Computed values

Task: estimate the rev-vdW-DF2 on r²SCAN+rVV10 geometries result for the reaction Si-O + HF → Si-F + H-O of one molecule with one Si-O bond in a-Si2N2O (lowest found in a search over such bonds) (remark: barely checked against measurements; a learned potential made the glass; probably about 0.2 eV too low, to judge by coupled cluster on molecules; the molecule may have easier ways to react; the attacked bond doesn't fully break).
Answer: ETS (vs. free gas + empty glass) 0.09 eV

Q: What does r²SCAN on r²SCAN+rVV10 geometries give for the reaction Si-O + H2O → Si-OH + H-O of one molecule with one Si-O bond in amorphous silicon oxycarbide with 9% C and no H (modelled as Si42C10O64) (at one 1.67 Å bond picked for a low transition state, with the attacked Si bonded to 4 O, and the leaving O to 2 Si at an angle of 133° to the bond) (remark: barely checked against measurements; the glass is a bond-switching model; probably about 0.2 eV too low, to judge by coupled cluster on molecules)?
A: The ETS (vs. free gas + empty glass) is -0.01 eV.

Task: estimate the rev-vdW-DF2//r²SCAN+rVV10 result for the reaction [C6H17N2Si]* + Mo(NMe2)4 → NMe2* + [C6H17N2Si]Mo(NMe2)3* (Mo(NMe2)4 = tetrakis(dimethylamido)molybdenum) at a full inhibitor layer of bis(dimethylamino)dimethylsilane (bound by SiMe2(NMe2)2 → SiC6H17N2* + ½ H2; 2.0 per nm²) on bare molybdenum(110) (1.54 nm² cell) (remark: not checked against measurements; a structure isn't fully relaxed; from a constrained structure, not a true saddle).
Answer: ETS relative to the separated reactants 3.33 eV

Task: estimate the rev-vdW-DF2//r²SCAN+rVV10 result for the reaction N-H* + Ru(EtCp)2 → N-Ru(EtCp)* + EtCpH (Ru(EtCp)2 = bis(ethylcyclopentadienyl)ruthenium) at a full inhibitor layer of trichloro(propyl)silane (bound by Si(nPr)Cl3 + H* → SiC3H7Cl2* + HCl; 2.6 per nm²) on NH2/NH-terminated amorphous Si3N4 (4.3 NH2/nm², 4.3 NH/nm²) (1.16 nm² cell) (remark: not checked against measurements; a higher saddle may lie on the way; its edge-sharing tetrahedra may be unusually reactive; one patch of a glass that a learned potential made; the slab has a lower form).
Answer: ETS relative to the separated reactants 3.34 eV, reaction barrier from the adsorbed state 4.15 eV and change in transition-state energy due to the inhibitor (inhibited − uninhibited, most favorable site on each) 1.72 eV

Task: estimate the ωB97M-V//r²SCAN+rVV10 result for the reaction Mo(cht)(CO)3 → Mo(cht)(CO)2* + CO (Mo(cht)(CO)3 = tricarbonyl(cycloheptatriene)molybdenum) at a full inhibitor layer of butylphosphonic acid (bound by BuPO3H2 + OH* → PC4H10O3* + H2O; 3.4 per nm²) on amorphous SiO2 with 4.1 OH per nm² (1.45 nm² cell) (remark: not checked against measurements; from a constrained structure, not a true saddle; one patch of a glass that a learned potential made; the slab has a lower form).
Answer: ETS relative to the separated reactants 2.48 eV, reaction barrier from the adsorbed state 3.30 eV and change in transition-state energy due to the inhibitor (inhibited − uninhibited, most favorable site on each) 2.13 eV

Task: estimate the r²SCAN+rVV10 result for the reaction [C5H4N]* + Hf(NEtMe)4 → NEtMe* + [C5H4N]Hf(NEtMe)3* (Hf(NEtMe)4 = tetrakis(ethylmethylamido)hafnium) at a full inhibitor layer of pyridine (bound by pyridine → C5H4N* + ½ H2; 4.7 per nm²) on bare tungsten(110) (1.48 nm² cell) (remark: not checked against measurements; a structure isn't fully relaxed; from a constrained structure, not a true saddle).
Answer: ETS relative to the separated reactants 5.38 eV and reaction barrier from the adsorbed state 6.13 eV

Q: What does rev-vdW-DF2//r²SCAN+rVV10 give for the reaction [CO2]H* + RuO4 → [CO2]ORuO2(OH)* at a full inhibitor layer of HCOOH (bound by HCOOH → CHO2* + ½ H2; 7.6 per nm²) on bare ruthenium(0001) (1.57 nm² cell) (remark: not checked against measurements)?
A: The ETS relative to the separated reactants is -0.02 eV, the reaction barrier from the adsorbed state is 1.07 eV and the ΔE_rxn (separated reactants → adsorbed products) is -1.78 eV.

Q: What does HSE06-D3(BJ)//r²SCAN+rVV10 give for the reaction O-H* + MoCl5 → O-MoCl4* + HCl at a full inhibitor layer of isopropanol (bound by iPrOH + OH* → C3H7O* + H2O; 3.6 per nm²), less one molecule per cell, on a-Al2O3 with a surface OH coverage of 7.2 per nm² (1.11 nm² cell) (remark: not checked against measurements; one patch of a glass that a learned potential made; the slab has a lower form)?
A: The ETS relative to the separated reactants is -0.30 eV, the reaction barrier from the adsorbed state is 0.71 eV, the change in transition-state energy due to the inhibitor (inhibited − uninhibited, most favorable site on each) is 1.15 eV, the ΔE_rxn (separated reactants → adsorbed products) is -1.25 eV and the ΔEr for non-interacting reactants going to non-interacting products is -1.04 eV.